Compound	Space group	Case	Theory	Remark	Result
rutile TiO₂	P4₂/mnm, tetragonal	Al(Ti) center, total magnetic moment 1 μB for q = 0 and 0 μB for q = -1	DD-r2SCAN	depends on the cell's size	mass-weighted atomic displacement between the relaxed 0 and -1 charge states 4.03 amu^½ Å; largest atom displacement on changing charge state, 0/-1 0.25 Å
m-ZrO₂	-	Ni(Zr) center, charge 0, spin 1, about C1 symmetry, nucleus: O with 3 Zr at 2.05 to 2.20 Å, 4.08 Å from the atom with the most spin	HSE06	a lower, rearranged state exists; the sign means little, as η is near 1	¹⁷O quadrupole coupling constant 1.10 MHz; quadrupole asymmetry parameter 0.97
amorphous In-Ga oxide (In:Ga = 1:2)	-	O atom (bonded to 3 Ga at 1.87 to 1.97 Å), defect-free, quenched sample 8	r2SCAN	such values missed their lab check; a learned potential made the glass	C_Q(¹⁷O) 6.48 MHz; η (EFG) 0.14
bare GaN(10-10)	-	ordered monolayer of the carboxylic acid C13H23F3O2 (R-COOH → RCOO* + H*, R = 12,12,12-trifluorododecyl, H* on a surface anion)	optB88-vdW on rev-vdW-DF2 geometries	not checked against measurements; a small difference, which magnifies errors	reaction energy ΔEr per molecule inserted into the monolayer (from 2.43 to 3.04 molecules/nm², negative if downhill) -5.2 eV; reaction energy ΔEr per molecule inserted into the monolayer (from 3.04 to 4.06 molecules/nm², negative if downhill) -3.7 eV
amorphous GeS₂ network	-	reaction S-S + CH3OH → S-OCH3 + H-S of one molecule with one S-S bond, averaged over 3 representative bonds	r2SCAN on r2SCAN+rVV10 geometries	barely checked against measurements; a learned potential made the glass; probably about 0.2 eV too low, to judge by coupled cluster on molecules	transition-state energy relative to the gas-phase molecule and pristine glass 2.87 eV; activation energy relative to the molecule's lowest-energy state next to the bond 2.90 eV
zinc-blende GaSb	F-43m	vanadium (V, which isn't a vacancy) on Ga's site, with the pure elements as reservoirs	HSE06	an unsure finite-size correction; a hybrid suits this metal reservoir poorly; not checked against measurements	defect formation energy at mid-gap 0.72 eV; favored charge state for the Fermi level at the gap center 0.00 e; defect formation energy at the valence band maximum (q = 0) 0.72 eV; defect formation energy at the valence band maximum (q = -1) 1.33 eV
H-free amorphous silicon oxycarbide with 9 at.% C (Si₄₂C₁₀O₆₄ model)	-	reaction Si-C + HCl → Si-Cl + H-C of one molecule with one Si-C bond, for cleavage of one typical Si–C bond of length 1.89 Å, Si center bound to 3 O and 1 C, departing C bound to 4 Si, angles at C of 107°, 114° and 117° to the bond	transition-state theory on r2SCAN+rVV10	not checked against measurements; the glass is a bond-switching model; rough, as the saddle's unstable mode wasn't resolved; no tunnelling or back reaction	log10 of the frequency factor in s⁻¹ at 25 °C, zero-point term included 13.3; log10 of the first-order rate constant in s⁻¹ at 400 °C for a molecule adjacent to the bond -0.3; log10 of the number of reactions per bond per second at 400 °C when equilibrated with the gas at 1 bar -15.7; log10 of the frequency factor in s⁻¹ at 400 °C, zero-point term included 13.2; log10 of the first-order rate constant in s⁻¹ at 900 °C for a molecule adjacent to the bond 5.4; log10 of the number of reactions per bond per second at 900 °C when equilibrated with the gas at 1 bar -6.8
rutile SnO₂	P4₂/mnm, tetragonal	Bi(Sn) center, total magnetic moment 0 μB for q = +1 and 1 μB for q = 0	DD-r2SCAN	-	mass-weighted atomic displacement between the relaxed +1 and 0 charge states 1.41 amu^½ Å; largest atom displacement on changing charge state, +1/0 0.11 Å
β-Si₃N₄	-	B(Si)–Ti(Si) pair, most stable geometry for each charge state	HSE06	not checked against measurements	lowest diagonal component of the elastic dipole tensor in its principal axes, for charge state -1 and a Fermi level at the valence band edge (positive if it swells the crystal) -5.4 eV; middle of the three eigenvalues of the elastic dipole P, charge state q = -1, Fermi level pinned at the VBM, P > 0 for expansion 0.8 eV; largest principal value of the elastic dipole tensor in charge state -1 with the Fermi level at the VBM (positive for lattice expansion) 2.6 eV
transition state of the gas-phase oxidative addition WCp2 + PH3 → WH(PH2)Cp2	-	triplet pathway	ωB97X-D3(BJ)	-	unsigned imaginary frequency νi 787 cm-1; sum of Hirshfeld charges on the atoms of the first reactant -0.09 e; total spin population on the atoms of the first reactant 1.72
initially bare Nb(110), after adsorbing 9.8 S per nm²	-	reaction S(g) → S(surface), 0.92 nm² cell	RPBE//r2SCAN+rVV10	r2SCAN+rVV10 missed its lab check; a rebuilt layer, which a real surface needn't reach	avg. reaction energy, zero to current coverage -5.33 eV
α-quartz GeO₂	P3₁21, trigonal	Al(Ge)–Y(Ge) pair, charge -1, spin 1/2, about C1 symmetry, nucleus: O with 1 Al at 1.81 Å and 1 Y at 2.22 Å, with the most spin	r2SCAN on HSE06 geometries	in a test radical the isotropic part was over 25% off the all-electron value	¹⁷O isotropic hyperfine coupling constant -87.7 MHz; ¹⁷O anisotropic HFCC A_aniso (A∥ = A_iso + 2A_aniso) -122 MHz
a shorted capacitor of wurtzite Ga0.67Sc0.33N (0001) between Si-ended CoSi2(111) electrodes	-	8 cation planes thick, ordered alloy with zigzag chains of the rarer cation, fluorite-type CoSi2 strained to fit the film, abrupt single-domain model	r2SCAN+rVV10	not checked against measurements	out-of-plane E-field in the film (negative if depolarizing) 3.6 MV/cm
amorphous In-Ga-Zn oxide (In:Ga:Zn = 5:1:3)	-	Zn atom (bonded to 4 O; 2.74 Å from the defect) at interstitial H (charge -1; as a hydroxyl; nearest metals Zn at 2.3 Å, Zn at 2.4 Å, In at 2.5 Å, Zn at 2.7 Å and Ga at 2.8 Å)	r2SCAN	not checked against measurements; a learned potential made the glass; the structure isn't a minimum in HSE06; it may ionize in a larger cell; metals trap two of the electrons, and in HSE06 such forms are almost never as stable as charge +1; includes a lasting rearrangement of the glass; without the cell's charged background, about 0.2 eV higher per unit of positive charge; with the core hole its sign may differ	Zn 1s binding energy shift in the initial-state approximation, relative to the Zn mean in the pristine film 0.03 eV; initial-state chemical shift of the Zn 1s XPS binding energy from the same atom's defect-free value -0.31 eV
vacuum-separated ZrO₂ (001) slab containing 6 cation layers and constructed from the monoclinic structure (space group P21/c)	-	2×1 cell, bare, 1 Ba and 1 V_O per 54 Å² cell with Ba substituted for Zr, dopants in the outermost cation layer	r2SCAN+rVV10	this method missed its lab check; the doped film is only metastable with the dopants in the middle	Ba segregation energy, middle-of-film reference, negative if energetically favored -2.906 eV per Ba
otherwise hydrogen-covered silicon (110) face	-	band of the wag of H bonded to B and Ge (mixed with the rock of BH2 bonded to two Ge; twist of BH2 bonded to two Ge; one mode per cell) at the reacting site after the step B2H6(g) → BH3* + BH3(g) (at two bonded surface atoms (bare Ge and bare Ge)), slab model with a cell area of 1.3 nm²	r2SCAN+rVV10	the product may have lower forms	harmonic wavenumber 466 cm-1; vibrational wavenumber in the harmonic approximation with hydrogen exchanged for deuterium 340 cm-1
HCOOH* + Br* → HCOO* + HBr* on Mo(321) (6.3 Br/nm² precoverage)	-	periodic surface cell of 1.11 square nanometres	harmonic transition-state theory on r2SCAN+rVV10//rev-vdW-DF2	the same calculation in rev-vdW-DF2 missed its lab check on clean surfaces' barriers; the layer rearranges into a higher form than its reference, and a lower one may exist	log10 of the site-normalized forward rate constant in s⁻¹ at unit coverages, 200 °C 0.8; log10 of the site-normalized forward rate constant in s⁻¹ at unit coverages, 300 °C 3.0; log10 of the site-normalized forward rate constant in s⁻¹ at unit coverages, 400 °C 4.6; log10 of the reverse rate constant in s⁻¹ at 300 °C, per site at unit coverages 10.8
cubic Y₂O₃	Ia3̄, cubic	Zr(Y)–Hᵢ pair, q = -1, S = 1/2, 6-fold coordinated Y site with a mean O–Y distance of 2.28 Å, approximate C1 symmetry	r2SCAN on HSE06 geometries	-	total net spin on hydrogen atoms 0.00 electrons; total net spin on oxygen atoms 0.37 electrons; total net spin on yttrium atoms 0.22 electrons; total net spin on zirconium atoms 0.41 electrons
one-third dissociated H₂S monolayer on zinc-blende ZnS(110) (one molecule per surface Zn, fragments SH and H)	-	those unreacted S-H bonds that were held in place (4 per cell) around the step S-H* + HfCl4 → S-HfCl3* + HCl, slab model with a cell area of 1.2 nm²	finite-field PBEsol	not checked against measurements; the product may have lower forms; each bond is taken as a local mode	combined infrared band strength of their stretches following the step, for polarisation normal to the surface 32 km/mol
interstitial Ni in amorphous La₂Hf₂O₇	-	charge state 0, averaged over the lowest-energy site in each cell	r2SCAN	a learned potential made the glass	Bader effective charge of Ni, positive for electron loss 0.13 e; net spin moment 0.0 μB
Cu	Fm-3m	cleavage through a sheet of S on Cu sites in the (111) plane, 18.09 S per nm² or 1 per primitive cell of the plane, neutral cell, cut between atomic planes 2.06 Å apart	PBEsol on rescaled r2SCAN geometries	not checked against measurements	Griffith work of fracture after relaxation (both fracture surfaces together) 1.069 J/m2
aqueous reaction B(NH2)2(NHB(NH2)2) + H3PO4 → B(NH2)3 + P(O)(OH)2(OB(NH2)2)	-	1 M undissociated species in pure water, implicit solvent only	ωB97M-V/SMD//B3LYP-D4	checked against only a few measurements	ΔG_rxn at 25 °C -47.7 kJ mol⁻¹; change in electronic energy on reaction -48.8 kJ mol⁻¹
gas-phase ion-pair formation e⁻ + Fe(CO)4(PMe3) → Fe(CO)4⁻ + PMe3⁺ + e⁻	-	-	r2SCAN-D4//ωB97X-D3(BJ)	not checked against measurements; the double hybrid and the other functionals disagree	Eth (thermochemical, 0 K) 7.29 eV
amorphous form of In₂O₃	-	In atom (bonded to 6 O; 3.09 Å from the defect) at interstitial H (charge -1; as a hydroxyl; nearest metals In at 2.3 Å, In at 2.7 Å, In at 2.7 Å, In at 2.8 Å and In at 3.1 Å)	r2SCAN	such values missed their lab check, which had only other elements; a learned potential made the glass; it may ionize in a larger cell; metals trap two of the electrons, and in HSE06 such forms are almost never as stable as charge +1; includes a lasting rearrangement of the glass	C_Q(¹¹⁵In) -319 MHz; η (EFG) 0.26